Computed values

According to PBE+D3(BJ), a neutral sulfur-site vacancy (site 3 of 4) in Mo3SnS8 (space group P-6m2) (36-atom cell) has an average outward displacement of the defect's nearest neighbors of 0.025 Å and a maximum host-atom displacement of 0.118 Å. According to GGA-PBEsol, neutral antisite silicon on the carbon sublattice (site 3 of 3) in SiC (space group C2) (30-atom cell) has an average outward displacement of the defect's nearest neighbors of 0.399 Å and a maximum host-atom displacement of 0.405 Å. At the GGA-PBE level, a neutral selenium-site vacancy (site 3 of 3) in ordered CdSe0.5Te0.5 (space group P3m1) (36-atom cell) shows an average outward displacement of the defect's nearest neighbors of 0.022 Å and a maximum host-atom displacement of 0.859 Å. According to GGA-PBE, neutral antisite tin on the germanium sublattice in SnHfGe2O8 (space group C222) (36-atom cell) has an average outward displacement of the defect's nearest neighbors of 0.113 Å and a maximum host-atom displacement of 0.179 Å. At the r²SCAN level, a neutral molybdenum-site vacancy (next to 4 Mo and 4 W) in ordered W0.5Mo0.5 (space group C2/m) (24-atom cell) shows an average outward displacement of the defect's nearest neighbors of -0.011 Å and a maximum host-atom displacement of 0.042 Å. According to GGA-PBE, a neutral hydrogen-site vacancy in goethite (HFeO2) (32-atom cell) has an average outward displacement of the defect's nearest neighbors of 0.143 Å and a maximum host-atom displacement of 0.241 Å. According to GGA-PBEsol, neutral antisite aluminum on the zirconium sublattice (site 1 of 3) in Al2Zr5C3 (space group R-3m) (30-atom cell) has an average outward displacement of the defect's nearest neighbors of -0.026 Å and a maximum host-atom displacement of 0.055 Å. At the GGA-PBE level, a neutral selenium-site vacancy in ordered PbSe0.25S0.75 (space group Pm-3m) (32-atom cell) shows an average outward displacement of the defect's nearest neighbors of -0.041 Å and a maximum host-atom displacement of 0.041 Å. At the GGA-PBEsol level, a neutral P vacancy (next to 3 Al and 1 Ga) in InGaAlP3 (space group P3m1) (24-atom cell) shows an average outward displacement of the defect's nearest neighbors of -0.138 Å and a maximum host-atom displacement of 0.510 Å. According to GGA-PBEsol, neutral antisite antimony on the arsenic sublattice in ordered AlSb0.5As0.5 (space group P-4m2) (32-atom cell) has an average outward displacement of the defect's nearest neighbors of 0.152 Å and a maximum host-atom displacement of 0.153 Å. According to GGA-PBE, neutral antisite silicon on the carbon sublattice in Si2CGe (space group P3m1) (36-atom cell) has an average outward displacement of the defect's nearest neighbors of 0.303 Å and a maximum host-atom displacement of 0.349 Å. According to GGA-PBEsol, a neutral antimony-site vacancy (next to 1 Al and 3 In) in ordered In0.5Al0.5Sb (space group R3m) (28-atom cell) has an average outward displacement of the defect's nearest neighbors of -0.358 Å and a maximum host-atom displacement of 0.667 Å. According to r²SCAN, a neutral K vacancy in KNiPS4 (space group P42/mnm) (28-atom cell) has an average outward displacement of the defect's nearest neighbors of -0.002 Å and a maximum host-atom displacement of 0.031 Å. According to r²SCAN, a neutral carbon-site vacancy in rock salt HfC (space group Fm-3m) (32-atom cell) has an average outward displacement of the defect's nearest neighbors of 0.081 Å and a maximum host-atom displacement of 0.081 Å. According to GGA-PBEsol, a neutral indium-site vacancy in InLu3N4 (space group C2/m) (32-atom cell) has an average outward displacement of the defect's nearest neighbors of 0.143 Å and a maximum host-atom displacement of 0.156 Å. According to GGA-PBE, neutral antisite manganese on the nickel sublattice in Heusler InMnNi2 (32-atom cell) has an average outward displacement of the defect's nearest neighbors of 0.055 Å and a maximum host-atom displacement of 0.059 Å. At the GGA-PBEsol level, a neutral Ga vacancy (next to 2 As and 2 Sb) in Ga2AlAsSb2 (space group Imm2) (30-atom cell) shows an average outward displacement of the defect's nearest neighbors of -0.288 Å and a maximum host-atom displacement of 0.486 Å. According to rVV10, neutral antisite palladium on the selenium sublattice in PdSeS (space group P21/c) (24-atom cell) has an average outward displacement of the defect's nearest neighbors of -0.126 Å and a maximum host-atom displacement of 0.485 Å. At the GGA-PBEsol level, neutral antisite platinum on the nickel sublattice (site 2 of 2) in Al3CuNiPt (space group I4/mmm) (24-atom cell) shows an average outward displacement of the defect's nearest neighbors of 0.078 Å and a maximum host-atom displacement of 0.130 Å. According to GGA-PBEsol, a neutral B vacancy in FeCoB (space group Fmmm) (36-atom cell) has an average outward displacement of the defect's nearest neighbors of -0.014 Å and a maximum host-atom displacement of 0.040 Å. According to GGA-PBE, a neutral Al vacancy (8-fold site) in Y3Ti3Al2C2 (space group P4mm) (30-atom cell) has an average outward displacement of the defect's nearest neighbors of 0.007 Å and a maximum host-atom displacement of 0.236 Å. According to GGA-PBEsol, a neutral tantalum-site vacancy in Ta2Si (space group I4/mcm) (24-atom cell) has an average outward displacement of the defect's nearest neighbors of -0.021 Å and a maximum host-atom displacement of 0.180 Å. According to PBE+D3(BJ), neutral antisite selenium on the molybdenum sublattice in MoTiSSe3 (space group P3m1) (24-atom cell) has an average outward displacement of the defect's nearest neighbors of 0.114 Å and a maximum host-atom displacement of 0.206 Å. At the PBE+D3(BJ) level, a neutral sulfur-site vacancy (site 3 of 4) in ordered W0.5Mo0.5S2 (space group P-3m1) (48-atom cell) shows an average outward displacement of the defect's nearest neighbors of -0.030 Å and a maximum host-atom displacement of 0.041 Å.